{"compound": "C6H12N2PdS4", "space_group": "P-1, triclinic", "method": "rVV10", "hole effective mass m_h* harmonically averaged over directions [mₑ]": 2.375}
{"compound": "C5FeO5", "space_group": "C2/c, monoclinic", "method": "DFT (LDA)", "remark": "doubtful", "hole effective mass m_h* harmonically averaged over directions [mₑ]": 5.434}
{"compound": "C14H24Si2", "space_group": "C2/m, monoclinic", "method": "rVV10", "remark": "doubtful", "hole effective mass m_h* harmonically averaged over directions [mₑ]": 2.775}
{"compound": "zinc-blende indium phosphide", "system": "applied [001]–[110] shear of +4.5%", "method": "DFT-PBEsol", "hole effective mass m_h* harmonically averaged over directions [mₑ]": 0.114, "elastic strain energy [meV/atom]": 7.013, "τ_shear [GPa]": 1.969, "lab value": "unstrained InP (F-43m): hole mass = 0.4 m_e (averaged)"}
{"compound": "Na2S4SiZn", "space_group": "Pc, monoclinic", "system": "fixed Ag2ZnSiS4 cell", "method": "DFT (LDA)", "remark": "doubtful", "hole effective mass m_h* harmonically averaged over directions [mₑ]": 2.754}
{"compound": "Na2O4PTl", "space_group": "I-42m, tetragonal", "method": "DFT (r2SCAN)", "remark": "doubtful", "hole effective mass m_h* harmonically averaged over directions [mₑ]": 0.876}
{"compound": "BaMgOSb2Sr2", "space_group": "I4mm, tetragonal", "method": "DFT-PBEsol", "remark": "doubtful", "hole effective mass m_h* harmonically averaged over directions [mₑ]": 0.335}
{"compound": "MgNaRbTe2", "space_group": "I-4m2, tetragonal", "method": "WC", "hole effective mass m_h* harmonically averaged over directions [mₑ]": 0.768}
{"compound": "Mg2V2O7", "space_group": "P-1", "system": "+0.5% uniaxial strain along [010]", "method": "r2SCAN+rVV10", "remark": "doubtful", "hole effective mass m_h* harmonically averaged over directions [mₑ]": 2.486}
{"compound": "As2O6PdSr", "space_group": "R3m, rhombohedral", "method": "DFT (r2SCAN)", "hole effective mass m_h* harmonically averaged over directions [mₑ]": 5.526, "Hill-averaged shear modulus G_H [GPa]": 24.16, "VRH Young's modulus [GPa]": 64.77, "VRH Poisson's ratio": 0.341, "polycrystalline longitudinal sound velocity [km s⁻¹]": 4.793}
{"compound": "C4H6N2Te3", "space_group": "P21/c, monoclinic", "method": "DFT (LDA)", "hole effective mass m_h* harmonically averaged over directions [mₑ]": 1.496}
{"compound": "CdZn3SnO6", "space_group": "R3m", "method": "DFT (r2SCAN)", "remark": "doubtful: the gap is so narrow that the bands may be inverted", "hole effective mass m_h* harmonically averaged over directions [mₑ]": 0.355}
{"compound": "Al2LuO6Sc", "space_group": "P-3m1, trigonal", "method": "DFT-PBEsol", "hole effective mass m_h* harmonically averaged over directions [mₑ]": 1.125, "Hill-averaged shear modulus G_H [GPa]": 98.83, "VRH Young's modulus [GPa]": 254.5, "second-order elastic constant C11 [GPa]": 304.1, "second-order elastic constant C12 [GPa]": 136.8}
{"compound": "Na5NpO6", "space_group": "C2/m, monoclinic", "system": "(100) biaxial strain, ε_∥ = +2.25%, ε_⊥ = 0", "method": "hybrid DFT (HSE06)", "remark": "doubtful", "hole effective mass m_h* harmonically averaged over directions [mₑ]": 3.369}
{"compound": "CaS6SnSr4", "space_group": "C2/m, monoclinic", "method": "EV93", "remark": "doubtful", "hole effective mass m_h* harmonically averaged over directions [mₑ]": 2.704}
{"compound": "RbKC2O2", "space_group": "Cmcm", "system": "+3% uniaxial strain along [010], other dimensions held", "method": "mBJ", "remark": "doubtful", "hole effective mass m_h* harmonically averaged over directions [mₑ]": 4.445}
{"compound": "Br2CdO2Sn2", "space_group": "C2/m, monoclinic", "method": "DFT (LDA)", "remark": "doubtful", "hole effective mass m_h* harmonically averaged over directions [mₑ]": 0.829}
{"compound": "SSeZn2", "space_group": "P-4m2, tetragonal", "method": "PBEsol+U+D4", "hole effective mass m_h* harmonically averaged over directions [mₑ]": 0.313}
{"compound": "C4H9N7", "space_group": "P21/m, monoclinic", "system": "under 6 GPa pressure", "method": "r2SCAN+D3(BJ)", "remark": "doubtful", "hole effective mass m_h* harmonically averaged over directions [mₑ]": 5.025}
{"compound": "Cd3HgS4", "space_group": "Pmm2, orthorhombic", "method": "DFT-PBEsol", "hole effective mass m_h* harmonically averaged over directions [mₑ]": 0.196}
{"compound": "AlCdPS", "space_group": "R3m, rhombohedral", "method": "DFT (LDA)", "hole effective mass m_h* harmonically averaged over directions [mₑ]": 0.330}
{"compound": "C3I3N3", "space_group": "R-3c, rhombohedral", "method": "DFT (LDA)", "remark": "doubtful", "hole effective mass m_h* harmonically averaged over directions [mₑ]": 1.117}
{"compound": "Al4GaN5", "space_group": "I-4, tetragonal", "method": "vdW-DF3-opt1", "hole effective mass m_h* harmonically averaged over directions [mₑ]": 0.620}
{"compound": "CaAt2 (calcium astatide)", "space_group": "P-3m1, trigonal", "system": "+2% biaxial strain parallel to (0001)", "method": "r2SCAN+rVV10", "hole effective mass m_h* harmonically averaged over directions [mₑ]": 0.521, "elastic strain energy [meV/atom]": 3.103, "direction-averaged in-plane stress σ_ip (positive for tension) [GPa]": 0.618}
{"compound": "Al2GeSe", "space_group": "I-42d, tetragonal", "system": "-0.8% biaxial strain parallel to (001)", "method": "MS1", "hole effective mass m_h* harmonically averaged over directions [mₑ]": 0.538, "elastic strain energy [meV/atom]": 1.066, "direction-averaged in-plane stress σ_ip (positive for tension) [GPa]": -0.832}
{"compound": "ZnSiO3 (zinc metasilicate)", "space_group": "Amm2, orthorhombic", "method": "SOGGA", "remark": "doubtful", "hole effective mass m_h* harmonically averaged over directions [mₑ]": 1.797}
{"compound": "C6H4ClN3", "space_group": "P-1, triclinic", "method": "optPBE-vdW", "remark": "doubtful", "hole effective mass m_h* harmonically averaged over directions [mₑ]": 4.312}
{"compound": "BeSe7TeZn7", "space_group": "P3m1, trigonal", "method": "DFT-PBEsol", "hole effective mass m_h* harmonically averaged over directions [mₑ]": 0.288}
{"compound": "double perovskite AgAuCl6Cs2", "space_group": "I4/mmm, tetragonal", "system": "uniaxial strain ε = +1.6% along [001]", "method": "rSCAN", "hole effective mass m_h* harmonically averaged over directions [mₑ]": 0.375}
{"compound": "CsCrTeO6", "space_group": "P312", "system": "at 5 GPa", "method": "DFT (r2SCAN)", "remark": "doubtful", "hole effective mass m_h* harmonically averaged over directions [mₑ]": 3.304}
{"compound": "Mg2O3Zn", "space_group": "P21/m, monoclinic", "method": "HLE16", "hole effective mass m_h* harmonically averaged over directions [mₑ]": 1.529}
{"compound": "SrCu3Si4O12", "space_group": "Im-3", "method": "DFT-PBEsol", "remark": "doubtful", "hole effective mass m_h* harmonically averaged over directions [mₑ]": 4.453}